Computed values

PBEsol on HSE06 geometries run on cubic yttrium(III) oxide, nitrogen–aluminum complex (N_O–Al_Y), charge 0, spin 1/2, on the Y site with 6 O at a mean 2.28 Å, about C1 symmetry, nucleus: Y with 5 O at 2.23 to 2.34 Å and 1 N at 2.46 Å, 2.46 Å from the atom with the most spin (remark: the isotropic part lacks core polarization) finished: isotropic part of the ⁸⁹Y hyperfine tensor = 5.65 MHz, axial component b of the ⁸⁹Y hyperfine tensor (where A∥ = a + 2b) = -0.19 MHz
PBEsol on HSE06 geometries run on wurtzite AlN in P63mc, Y on Al's site next to a vacancy of Al, charge -1, spin 1, about Cs symmetry, nucleus: Y with 5 N at 2.10 to 2.59 Å, part of the defect, 4.19 Å from the atom with the most spin (remark: the isotropic part lacks core polarization) finished: isotropic part of the ⁸⁹Y hyperfine tensor = 1.30 MHz, axial component b of the ⁸⁹Y hyperfine tensor (where A∥ = a + 2b) = -1.18 MHz
PBEsol on HSE06 geometries run on ordered Hf₀.₅Zr₀.₅O₂ in Pc, yttrium–tantalum complex (Y_Zr–Ta_Hf), polar orthorhombic phase, Hf and Zr in alternate (001) planes, charge +1, spin 1/2, about C1 symmetry, nucleus: Y with 8 O at 2.19 to 3.02 Å, part of the defect, 2.38 Å from the atom with the most spin (remark: a lower, rearranged state exists; the isotropic part lacks core polarization) finished: isotropic part of the ⁸⁹Y hyperfine tensor = 1.06 MHz, axial component b of the ⁸⁹Y hyperfine tensor (where A∥ = a + 2b) = -0.54 MHz